Computed values

compound & case & method & theoretical bandgap energy [eV] & experiment \\
\hline
rutile GeO$_2$ & (001) face, 5.8 Å slab & HSE06@PBE & 4.23 & bulk GeO2 (rutile, P42/mnm): band gap 4.68 eV \\